Simulation summary

monoclinic AgCdInSe3 (No. 8) | PET-OMat-S (machine-learned potential) (remark: without LO-TO splitting) | ω_max(Γ) 206 cm-1
hexagonal BaMgPH (No. 186) | PBEsol+D3(BJ)+SOC (remark: without LO-TO splitting) | ω_max(Γ) 1160 cm-1
hexagonal TiAg3 (No. 194), +2% isotropic strain within the (0001) plane | GGA-PBEsol (remark: without LO-TO splitting) | ω_max(Γ) 209 cm-1
trigonal RbMgInCl6 (No. 149) | r²SCAN (remark: without LO-TO splitting) | ω_max(Γ) 301 cm-1
tetragonal Y4In2O (No. 139) | HSE (remark: without LO-TO splitting) | ω_max(Γ) 402 cm-1
Al4PAs3 (Pm) | GFN1-xTB (tight binding) (remark: without LO-TO splitting) | ω_max(Γ) 398 cm-1
rhombohedral Zr3SeS5 (No. 146), -1% isotropic strain within the (0001) plane | r2SCAN+D3(BJ) (remark: without LO-TO splitting) | ω_max(Γ) 332 cm-1
rhombohedral Ge3Sn6C (No. 160) | GGA-PBEsol (remark: without LO-TO splitting) | ω_max(Γ) 517 cm-1